First-principles data

crystal  space group  system  functional  remark  result
CaMgPtGa2  Imm2  -  r2SCAN meta-GGA  -  principal component of the electric field gradient at the platinum site 15.0 ×10²¹ V/m²; platinum electric field gradient (EFG) asymmetry parameter 0.84
LiB(OH)4  Pbca  evaluated at temperature T = 300 K  r2SCAN meta-GGA  -  percentage contribution of four-phonon processes to the scattering of heat-carrying phonons 10; off-diagonal contribution to lattice thermal conductivity in percent 18
Ni3Rh4Ir2  C2/m  -  r2SCAN meta-GGA  -  principal component of the electric field gradient at the iridium site 4.22 ×10²¹ V/m²; iridium electric field gradient (EFG) asymmetry parameter 0.45; magnitude of the Ir quadrupole coupling constant 83.2 MHz; maximum iridium nuclear quadrupole resonance (NQR) frequency 42.9 MHz
CrNiIr6  P4/mmm  -  r2SCAN with spin–orbit coupling  -  magnetocrystalline anisotropy coefficient -2.88 MJ/m³; magnetic anisotropy ΔE -0.98 meV per magnetic atom
YOF  P2_1/c  O_F center, growth conditions giving the lowest defect formation energy  r2SCAN with HSE06 band edges  -  defect formation energy E^f for a mid-gap Fermi level -0.36 eV
Zr2OsSi2  P4/mbm  189Os Mössbauer spectrum  r2SCAN meta-GGA  -  Os isomer shift relative to a ¹⁸⁹Ir source 0.11 mm/s; nuclear quadrupole coupling constant of osmium 0.11 mm/s; principal component of the electric field gradient at the osmium site 0.152 ×10²¹ V/m²; osmium electric field gradient (EFG) asymmetry parameter 0.00
Co2AuZn3  Cmmm  -  r2SCAN meta-GGA  -  principal component of the electric field gradient at the cobalt site 1.68 ×10²¹ V/m²; maximum cobalt nuclear quadrupole resonance (NQR) frequency 3.28 MHz; principal component of the electric field gradient at the gold site 19.3 ×10²¹ V/m²; gold electric field gradient (EFG) asymmetry parameter 0.20
X2-Y2SiO5  C2/c  electrons  r2SCAN with spin–orbit coupling  -  Seebeck coefficient at 600 K and a carrier concentration of 1e+21 cm⁻³ -49 uV/K
Na2Ca3BiO6  C2/m  -  r2SCAN meta-GGA  -  E_form -2.33 eV atom⁻¹
MgZr  P4/nmm  -  r2SCAN meta-GGA  -  ⟨q_Bader⟩(Mg) 0.29 e
YTiMnGe2  I-4m2  -  r2SCAN with spin–orbit coupling  -  m_orb(Ti) for M ∥ c -0.022 μB; m_orb(Mn) for M ∥ c 0.016 μB; Ti orbital moment for magnetization along the a axis -0.014 μB; Mn orbital moment for magnetization along the a axis 0.013 μB
trigonal K2GeF6  -  H_i center, growth conditions giving the lowest defect formation energy  r2SCAN with HSE06 band edges  -  defect formation energy E^f for a mid-gap Fermi level 0.85 eV
BiSb3Te6  Cm  Te_i center  HSE06 hybrid DFT  further charges may be stable  (+4/+2) level relative to the valence band maximum 0.05 eV; (+4/+2) level's depth below the conduction band minimum 0.46 eV; (+2/+1) level relative to the valence band maximum 0.10 eV; (+2/+1) level's depth below the conduction band minimum 0.42 eV; (+1/0) level relative to the valence band maximum 0.26 eV; (+1/0) level's depth below the conduction band minimum 0.26 eV
MgBeSn2As4  I-4  -  r2SCAN+rVV10  -  rms vibrational amplitude of arsenic in the c direction at 298 K 0.094 angstrom; root mean square atomic displacement (As, ⊥ c, 298 K) 0.097 angstrom
Pt3Sn  P6_3/mmc  -  r2SCAN meta-GGA  -  principal component of the electric field gradient at the platinum site -6.91 ×10²¹ V/m²; platinum electric field gradient (EFG) asymmetry parameter 0.80
Rb2AgAuCl6  I4/mmm  197Au Mössbauer spectrum  r2SCAN+rVV10  -  Mössbauer quadrupole splitting of gold -0.61 mm/s; principal component of the electric field gradient at the gold site -5.80 ×10²¹ V/m²; gold electric field gradient (EFG) asymmetry parameter 0.00
rhombohedral LaAlO3  R-3c  Ca on La's site next to Hf on Al's site  PBE0  -  binding energy (positive if bound) for (Ca_La–Hf_Al)^{+1} formed from Ca_La^{0} + Hf_Al^{+1} 0.16 eV; binding energy (positive if bound) for (Ca_La–Hf_Al)^{0} formed from Ca_La^{-1} + Hf_Al^{+1} 0.24 eV
PtAuF6  C2/c  197Au Mössbauer spectrum  r2SCAN meta-GGA  -  Mössbauer quadrupole splitting of gold 3.55 mm/s; principal component of the electric field gradient at the gold site 31.9 ×10²¹ V/m²; gold electric field gradient (EFG) asymmetry parameter 0.57
Ba3Lu4O9  R3  Cl_O center, Wyckoff position 9b at (0.11, 0.76, 0.47), most favourable chemical potential limit for the defect  r2SCAN with HSE06 band edges  further charges may be stable  formation energy in the +1 charge state with the Fermi level at the valence band maximum -1.70 eV
CaAuIn4  Pmma  197Au Mössbauer spectrum  r2SCAN meta-GGA  -  Mössbauer quadrupole splitting of gold 2.41 mm/s; principal component of the electric field gradient at the gold site 21.1 ×10²¹ V/m²; gold electric field gradient (EFG) asymmetry parameter 0.69
Pd(SO4)2  C2/m  evaluated at temperature T = 600 K  r2SCAN+rVV10  -  phonon frequency below which 90% of the heat is carried for a grain size of 100 nm 356 cm⁻¹
monoclinic ZrO2  P2_1/c  nearest-neighbor Sr_Zr–N_O pair  HSE06 hybrid DFT  N_O–Sr_Zr(+5) may not be converged; the host may rearrange around Sr_Zr(0)  binding energy (positive if bound) for (N_O–Sr_Zr)^{+5} formed from N_O^{+5} + Sr_Zr^{0} 1.14 eV
Rb2TcBr2Cl4  I4/mmm  -  r2SCAN with spin–orbit coupling  -  m_orb(Tc) for M ∥ c -0.027 μB; m_orb(Br) for M ∥ c 0.005 μB; Tc orbital moment for magnetization along the a axis 0.009 μB
Pd8AuGa2  C2/m  197Au Mössbauer spectrum  r2SCAN meta-GGA  -  Mössbauer quadrupole splitting of gold -0.50 mm/s; principal component of the electric field gradient at the gold site -4.41 ×10²¹ V/m²; gold electric field gradient (EFG) asymmetry parameter 0.69